* AgZnPO4 (silver zinc phosphate) (I-4, #82): MACE-MPA-0 (machine-learned potential) G_Hill 19.71 GPa, Young's modulus (Voigt–Reuss–Hill average) 52.69 GPa, single-crystal elastic constant C11 88.59 GPa, single-crystal elastic constant C12 51.33 GPa, single-crystal elastic constant C13 39.33 GPa, single-crystal elastic constant C33 61.34 GPa
* CuRhAg2 (P4mm, #99), on the lattice of Ir2RhCu: MS1 electronic density of states near the Fermi level (within about 0.2 eV) 0.902 states/eV per atom, average vF 3.254 10⁵ m/s
* InScS2 (P6_3/mmc, #194): HSE03 calculated band gap 0.8 eV
* Pt5V (Cmmm, #65): BEEF-vdW electronic density of states near the Fermi level (within about 0.2 eV) 1.217 states/eV per atom, spin polarization P close to the Fermi level 26.58 %, largest local magnetic moment (spin contribution) 0.901 μ_B
* SiO2 (silicon(IV) oxide) (I-42d, #122), +3% uniaxial strain along [110], other dimensions held: r2SCAN+D3(BJ) static dielectric constant κ 4 [experimental value: unstrained SiO2 (amorphous, fused quartz): static permittivity 3.9 (at 1 MHz)]
* AlIn3P3Sb (Cm, #8): GAM V/N 27 Å³ per atom
* Zr2HfC3 (P3m1, #156), +1.6% biaxial strain in the (0001) plane: AM05 calculated smallest direct gap 0.374 eV
* ordered Sn0.25Si0.75O2 (C2/m, #12): r2SCAN calculated smallest direct gap 4.286 eV
* Sn2Pb3SeTe4 (R-3m, #166), -0.8% biaxial strain in the (11-20) plane: PBEsol energy difference ΔE with respect to the unstrained lattice 1.206 meV atom⁻¹, average in-plane stress (σxx + σyy)/2 (tensile > 0) -0.778 GPa
* Zn2NiSi (I4/mmm, #139): HSE06 single-crystal elastic constant C13 80.87 GPa, single-crystal elastic constant C33 217.1 GPa, single-crystal elastic constant C44 33.80 GPa, ν (Hill average) 0.370, polycrystalline longitudinal sound velocity 4.976 km s⁻¹, transverse elastic wave velocity in the polycrystal 2.262 km s⁻¹
* KBeSb (P-6m2): vdW-DF2 bulk modulus 30 GPa
* In2TlCs3O6 (C2/m, #12): r2SCAN E_form -1.4 eV per atom
* Be2MgF6 (P-31m, #162): rMS-RPBEl V/N 9 Å³ per atom
* InZnAgS3 (Cm, #8): HISS+SOC V/N 23 Å³ per atom
* Bi2Zr2Sc4ON (I4/mmm, #139): PBEsol E_form -1.2 eV per atom
* BeMg3SeS3 (Cm): PBEsol E_form -1.2 eV per atom
* VCuO3 (Cm, #8): AK13 (remark: doubtful) average ε∞ 7.543, isotropically averaged refractive index n(λ → ∞) 2.746
* C3S2 (Cmce), at 0.5 GPa: r2SCANh calculated band gap 2.6 eV
* InGaN2 (I-42d), +0.5% biaxial strain in the (001) plane: r2SCAN V/N 13 Å³ per atom
* NaRb2P (P6_3/mmc, #194), +1.5% biaxial strain in the (0001) plane: PBEsol V/N 34 Å³ per atom
* Zn3CdMgTe5 (R3m, #160): MACE-MPA-0+D3(BJ) (machine-learned potential) G_Hill 15.43 GPa, Young's modulus (Voigt–Reuss–Hill average) 41.75 GPa, single-crystal elastic constant C11 73.02 GPa, single-crystal elastic constant C12 35.91 GPa, single-crystal elastic constant C13 31.68 GPa, single-crystal elastic constant C33 82.33 GPa
* Ga2MoTa3C2 (P3m1, #156): PBEsol bulk modulus 206 GPa
* InTi2S (R3m, #160): PBEsol direction-averaged ρλ 15.82 10⁻¹⁶ Ω m², resistivity–mean free path product in the basal plane 12.62 10⁻¹⁶ Ω m², (ρλ)_c 32.08 10⁻¹⁶ Ω m², ν (Hill average) 0.258, polycrystalline longitudinal sound velocity 5.782 km s⁻¹, transverse elastic wave velocity in the polycrystal 3.303 km s⁻¹
* In4CuNi (P4/mmm, #123), on the lattice of NiAgIn4: PBEsol wavenumber of the lowest-lying optical phonon at the Brillouin zone centre (negative if imaginary) 60.14 cm⁻¹